* HfCoAl₅ intermetallic (P4/mmm), neutral cobalt-on-aluminum antisite defect (12-fold site), 28-atom supercell, referenced to the pure elements: PET-OMat-S (machine-learned potential) E_f -0.38 eV
* Ge₁₅Si (Cm): HSE06 theoretical widest band gap in the vicinity of the Fermi level 0.648 eV, theoretical highest occupied to lowest unoccupied eigenvalue gap 0.648 eV
* LaPtGe3 (I4mm): WC (remark: doubtful: it includes the strain energy of another functional's geometry) E_f -0.80 eV atom⁻¹
* Na₅Li₃ intermetallic (Im3̄m): PBEsol average volume per atom 30.3 Å3/atom
* In₃Ga₂PAs₄ (010) surface (Cm), 6.2 Å thin film: r²SCAN surface energy σ 0.67 J/m2
* Cs₂CoSiO₄ (Cmc2₁), silicon-site aluminum, substituted fraction x = 1/4: MGGAC net spin magnetization integrated over the cell 13 Bohr magnetons, largest local magnetic moment (spin contribution) 2.837 Bohr magnetons
* VW3 (Fm-3m), (110) surface, 8.8 Å film: PBEsol surface energy σ 3.49 J/m2
* Pt₂Ni₃Sn₄ intermetallic (P3m1), neutral nickel-on-platinum antisite defect (8-fold site), supercell of 36 atoms: HSE06 density of electronic states g(E) within roughly 0.4 eV on either side of the Fermi level 0.332 states/eV per atom
* BSi₂P (I4̄2d), boron-site aluminum, substituted fraction x = 1/10: PET-OMat-S (machine-learned potential) ΔE_sub 1.85 eV
* Ir₄SbAs₃Te₄ (P1): r²SCAN theoretical VBM–CBM gap 0.88 eV
* beta-Al₂TiO₅: DD-PBE0 theoretical widest band gap in the vicinity of the Fermi level 5.629 eV, theoretical highest occupied to lowest unoccupied eigenvalue gap 5.629 eV
* hafnium titanium niobium silicide (Hf₂TiNbSi₈) (Pm), hafnium-site zirconium (site 1 of 2), substituted fraction x = 1/4: r²SCAN ΔE_sub -0.29 eV
* Sc3RhGaAl2Sn2 (Amm2), (010) surface, 17.9 Å film: PBEsol density of electronic states g(E) within roughly 0.2 eV on either side of the Fermi level 0.417 states/eV per atom
* pyrite-type IrO₂, iridium-site selenium, 25% Se doping: r²SCAN density of electronic states g(E) within roughly 0.4 eV on either side of the Fermi level 0.526 states/eV per atom
* Mg₃Ga₂Al intermetallic, (010)-oriented film, t_film ≈ 7 Å, surface ∥ parent {001}_tet: r²SCAN density of electronic states g(E) within roughly 0.2 eV on either side of the Fermi level 0.386 states/eV per atom
* Pt3Cu4Al (R3m), (11-20) surface, 5.4 Å film: r²SCAN average distance from each atom to its closest neighbor 2.470 Å, film thickness (nucleus to nucleus) 4.336 Å, shortest interatomic distance d_min 2.383 Å